PBEsol + Boltzmann transport run on D022 Al3Ti(112) with one adsorbed H atom per cell, 110 Å² surface cell (remark: the same calculation in r2SCAN missed its lab check on pure metals) finished: 1 - p (0 for a specular surface) = 0.809, excess resistivity × film thickness per surface, thick-film limit, mean over current directions = 20.41 μΩ cm nm, Δρ·d per surface, thick-film limit, I ∥ [111̄] = 23.19 μΩ cm nm, Δρ·d per surface, thick-film limit, I ∥ [11̄0] = 17.65 μΩ cm nm, σ_diff per defect = 10.5 Å², Δ(ρt)/n_d with n_d in nm⁻² (clean surface as reference) = 2.65 μΩ cm nm
transition-state theory on optB88-vdW//r²SCAN+rVV10 run on a-SiO₂ slab with 4.1 surface OH per nm², reaction [C3H8Si]H* + RuO4 → [C3H8Si]ORuO2(OH)* at a full inhibitor layer of (dimethylamino)trimethylsilane (bound by SiMe3(NMe2) + H* → SiC3H9* + C2H7N; 2.8 per nm²), less one molecule per cell,, 1.45 nm² cell, gas at 10 Pa (remark: not checked against measurements; one patch of a glass that a learned potential made; the slab has a lower form; with estimated vibrations) finished: activation energy of the reaction from the adsorbed state, from the local Arrhenius slope at 250 °C = 1.28 eV, lg(k/s⁻¹) for the reaction starting from the adsorbed state, 250 °C = -0.7, log k_b (base 10, backward reaction, s⁻¹) at 250 °C = 0.0, log10 γ (γ = reaction probability per collision) at 250 °C = -12.1
PBEsol ΔSCF on r²SCAN+rVV10 geometries run on adsorbate-free Ir(111), F atom (bonded to C) of intact adsorbed CF, coverage 0.98 per nm² (remark: its lab check passed, but had no case like this) finished: F 1s core-electron binding energy (CEBE) from E_F on a scale anchored to one measured line = 685.76 eV
r²SCAN+rVV10 run on clean tungsten (110) surface, MoCl5 adsorbed on a full inhibitor layer of thiophene (bound by thiophene → C4H4S*; 2.7 per nm²), 1.48 nm² cell (remark: not checked against measurements; the adsorbed precursor is ionized, so this holds only at about one per cell) finished: E_ads of the molecule (negative = bound) = -1.93 eV
rev-vdW-DF2 run on reaction Ti(CH3)CpCl2* + H* → TiCpCl2* + CH4* on Al-terminated γ-TiAl(110) (remark: this method missed its lab check; the barrier may be far too high, as the path may not begin at the reactant's lowest pose) finished: E_a relative to separately adsorbed reactants = 1.48 eV
LAK on r²SCAN geometries run on a-InGaZnO₄, Ga atom (bonded to 5 O; 3.38 Å from the defect) at interstitial H (charge +1; as a hydroxyl; nearest metals Ga at 2.5 Å, Zn at 2.6 Å, Zn at 2.7 Å, In at 2.7 Å and Zn at 3.1 Å) (remark: such values missed their lab check; a learned potential made the glass) finished: ⁷¹Ga QCC (C_Q) = 20.4 MHz
ωB97M-V//ωB97X-D3(BJ) run on gas-phase dissociative ionization e⁻ + AlH2(NEtMe2) → AlH2 + NEtMe2⁺ + 2 e⁻ (remark: not checked against measurements) finished: 0 K thermochemical threshold energy = 8.72 eV
harmonic transition-state theory on rev-vdW-DF2 run on elementary step CH₂C(CH)C(CH₂)CH₂* + * → CH₂C(C)C(CH₂)CH₂* + H* on RuAl(100) with Al termination (remark: this method missed its lab check on barriers) finished: log10 of the rate constant of the forward reaction in s⁻¹ at 200 °C = 0.3, log10 of the rate constant of the forward reaction in s⁻¹ at 300 °C = 2.6, log10 of the rate constant of the forward reaction in s⁻¹ at 400 °C = 4.2, log10 of the site-normalized backward rate constant in s⁻¹ at unit coverages, 300 °C = 6.9
rev-vdW-DF2 run on Mo(HF)N/β-Mo₂N(001) (mixed Mo/N termination) (remark: some starts fell apart, so it may be short-lived) finished: shortest bond from adsorbate Mo to surface Mo = 2.44 Å, shortest N–Mo bond length between adsorbate and surface = 2.07 Å, Mo–F bond length in the adsorbate = 2.25 Å, F–H bond length in the adsorbate = 1.03 Å, Mo–N bond length in the adsorbate = 1.83 Å
DFT-r2SCAN run on amorphous In-Ga-Zn-O (In:Ga:Zn = 3:1:2), O atom (bonded to 2 In and 1 Zn at 1.91 to 2.07 Å), defect-free, quenched sample 1 (remark: such values missed their lab check; a learned potential made the glass) finished: ¹⁷O quadrupole coupling constant (C_Q) = 4.45 MHz, EFG asymmetry parameter η = 0.17
ωB97M-V/C-PCM//B3LYP-D4 with no outer waters and a literature proton hydration energy run on formation of neutral [W(OH)₄(H₂O)₂] and H⁺ from the [W(OH)₃(H₂O)₃]⁺ cation in water (remark: the same calculation in ωB97M-V/SMD missed its lab check) finished: ionisation constant pKa at 25 °C = -0.4
PBEsol on HSE06 geometries run on Si, Co on a lattice site, charge 0, spin 1/2, about C3v symmetry, nucleus: Si with 4 Si at 2.36 to 2.38 Å, 5.92 Å from the atom with the most spin, mean of 6 alike (remark: not fully relaxed; another electronic state than HSE06's; may be spin-contaminated) finished: integrated spin magnetization in the atom's Voronoi volume = -0.002 electrons
DFT-r2SCAN run on NTa in P6̄2m, O trapped at a vacancy of Ta, the lowest of the inequivalent Ta sites, O next to 3 Ta and 6 N (remark: not checked against measurements) finished: binding energy of interstitial oxygen to the vacancy excluding ZPE (positive for attraction) = 0.24 eV, interstitial O–vacancy binding energy including zero-point energy (positive = attractive) = 0.25 eV
r²SCAN+rVV10//rev-vdW-DF2 run on TiSi(210) surface reaction SiBr₂Cl₂* → SiBr₂Cl* + Cl* (Si-terminated slab, cell edges b < c < a) (remark: the same calculation in rev-vdW-DF2 missed its lab check; only an estimate, as no saddle converged) finished: forward barrier E_a,fwd, referenced to the adsorbed reactant = 0.40 eV, transition-state energy referenced to the vapor-phase reactant = -0.32 eV
LDA on r²SCAN+rVV10 geometries run on vacancy on the O sublattice at the 180° ferroelectric domain wall on (010) in polar orthorhombic (Pca2₁) Hf₀.₅Zr₀.₅O₂, with the tetragonal pattern reversed and the polar layers in register, which is locally Pbca, cations ordered in planes that alternate along c, charge 0, defect at (0.25, 0.75, 0.25) of the non-polar parent's cell, 3-fold O site, one defect per 53 Å² of wall, wall moving with oxygen crossing the cation plane (remark: not checked against measurements) finished: migration barrier for the domain-wall step through the defect, easier direction = 0.685 eV, migration barrier for the domain-wall step through the defect, harder direction = 0.757 eV, overall barrier to wall passage through the defect, lower-barrier direction = 0.809 eV, highest overall energy barrier for domain-wall motion past the defect in the harder direction = 0.829 eV, pristine-wall migration barrier for the same area of wall = 0.766 eV
r²SCAN+rVV10 run on bare NiAl(110), C atom (in C5CrO5; bonded to Cr, and to 2 Ni and 2 Al of the surface) of reacted Cr(CO)6 (split into C5CrO5 (on Al and Ni) and CO (on Ni)), coverage 1.08 per nm² (remark: other products may be lower) finished: length of the C–Cr bond = 2.12 Å, bond length between adsorbate C and surface Ni = 1.86 Å, shortest C–Al_surf bond distance = 2.06 Å, longest adsorbate–surface C–Al bond = 2.09 Å, Δz above the uppermost heavy atom of the adsorbate-free surface = 0.6 Å